Q: What does HSE06 hybrid DFT give for VWRhPt in Pmmm (+1.5% shear strain between [100] and [001]) (remark: without LO-TO splitting)?
A: The highest phonon wavenumber at q = 0 (without LO–TO splitting) is 246 cm⁻¹.

Task: estimate the DFT (PBEsol) result for ZrFePt2 in C2/m.
Answer: N(E) within ~0.4 eV of E<sub>F</sub> 0.597 states/eV per atom, spin polarization near the Fermi level -82.11 %, highest phonon frequency at q = 0 for the cell used in the calculation 228.9 cm⁻¹ and maximum local spin moment 2.132 μB